Computed values

Q: What does DFT (r2SCAN) give for NbFeIrPt (I4̄m2)?
A: The CIE L* is 80, the color coordinate a* is -1, the CIELAB b* (+ yellow, − blue) is 1 and the chroma C* is 2.

Q: What does DFT (r2SCAN) give for D019 Co₃Pt?
A: The CIE L* is 87, the color coordinate a* is -1, the CIELAB b* (+ yellow, − blue) is 2 and the chroma C* is 2.

Task: estimate the r²SCAN+rVV10 result for La₂Se₅ (Cmcm).
Answer: CIE L* 78, color coordinate a* 0.00, CIELAB b* (+ yellow, − blue) 43 and chroma C* 43

Q: What does DFT (r2SCAN) give for Ta₃Mo₁₃ (Amm2)?
A: The CIE L* is 81, the color coordinate a* is 0.00, the CIELAB b* (+ yellow, − blue) is -1 and the chroma C* is 1.

Q: What does DFT (r2SCAN) give for YInGe (Cmcm)?
A: The CIE L* is 81, the color coordinate a* is 1, the CIELAB b* (+ yellow, − blue) is 0.00 and the chroma C* is 1.

Q: What does DFT (r2SCAN) give for Ru2Ir3Zn (P4/mmm)?
A: The CIE L* is 86, the color coordinate a* is 0.00, the CIELAB b* (+ yellow, − blue) is -1 and the chroma C* is 1.

Task: estimate the DFT (r2SCAN) result for Ta3WIr4 (Pmmm).
Answer: CIE L* 76, color coordinate a* -1, CIELAB b* (+ yellow, − blue) -7 and chroma C* 7

Task: estimate the DFT (r2SCAN) result for Mg2Ir3Si (Cmmm).
Answer: CIE L* 74, color coordinate a* 1, CIELAB b* (+ yellow, − blue) 1 and chroma C* 2

Task: estimate the DFT (r2SCAN) result for Ca₃Pt₄Zn₇ (C2/m).
Answer: CIE L* 85, color coordinate a* 1, CIELAB b* (+ yellow, − blue) 10 and chroma C* 10

Q: What does DFT (r2SCAN) give for Y₃AsP₂ (I4/mmm)?
A: The CIE L* is 66, the color coordinate a* is 2, the CIELAB b* (+ yellow, − blue) is 1 and the chroma C* is 2.

Task: estimate the DFT (r2SCAN) result for Au₃GaSi (Cmcm).
Answer: CIE L* 75, color coordinate a* 2, CIELAB b* (+ yellow, − blue) 1 and chroma C* 2

Q: What does DFT (r2SCAN) give for MgGa₂Ge₂ (P3̄m1)?
A: The CIE L* is 81, the color coordinate a* is -1, the CIELAB b* (+ yellow, − blue) is -5 and the chroma C* is 5.

Q: What does DFT (r2SCAN) give for MgPd₁₂Al₃ (P4/mmm)?
A: The CIE L* is 84, the color coordinate a* is -2, the CIELAB b* (+ yellow, − blue) is 2 and the chroma C* is 3.

Q: What does DFT (r2SCAN) give for Ni₂GaAl₄ (R3̄m)?
A: The CIE L* is 75, the color coordinate a* is 7, the CIELAB b* (+ yellow, − blue) is 4 and the chroma C* is 8.

Task: estimate the DFT (r2SCAN) result for Ca3Ag8Ga3 (Immm).
Answer: CIE L* 89, color coordinate a* 0.00, CIELAB b* (+ yellow, − blue) 2 and chroma C* 2

Q: What does DFT (r2SCAN) give for Os₄Al₁₃ (C2/m)?
A: The CIE L* is 68, the color coordinate a* is -2, the CIELAB b* (+ yellow, − blue) is -1 and the chroma C* is 2.

Q: What does DFT (r2SCAN) give for ZrIrGa₄ (Cmcm)?
A: The CIE L* is 80, the color coordinate a* is 1, the CIELAB b* (+ yellow, − blue) is 0.00 and the chroma C* is 1.

Task: estimate the DFT (r2SCAN) result for Ti₃C₂O (C2/m).
Answer: CIE L* 60, color coordinate a* 6, CIELAB b* (+ yellow, − blue) -7 and chroma C* 10

Q: What does DFT (r2SCAN) give for Ba₂Au₃In (Fmmm)?
A: The CIE L* is 79, the color coordinate a* is -3, the CIELAB b* (+ yellow, − blue) is 7 and the chroma C* is 7.

Q: What does DFT (r2SCAN) give for Ca₂YZn (P4mm)?
A: The CIE L* is 82, the color coordinate a* is 3, the CIELAB b* (+ yellow, − blue) is 9 and the chroma C* is 10.

Q: What does DFT (r2SCAN) give for YNi₅Sn₂ (Immm)?
A: The CIE L* is 75, the color coordinate a* is 4, the CIELAB b* (+ yellow, − blue) is 6 and the chroma C* is 7.

Q: What does DFT (r2SCAN) give for SrNiGa3 (Cmcm)?
A: The CIE L* is 80, the color coordinate a* is 0.00, the CIELAB b* (+ yellow, − blue) is 10 and the chroma C* is 10.

Task: estimate the DFT (r2SCAN) result for LaAg₂SnSi (I4mm).
Answer: CIE L* 76, color coordinate a* -1, CIELAB b* (+ yellow, − blue) -1 and chroma C* 1

Q: What does DFT (r2SCAN) give for Pt4Cu3Zn (I4/mmm)?
A: The CIE L* is 80, the color coordinate a* is 5, the CIELAB b* (+ yellow, − blue) is 3 and the chroma C* is 6.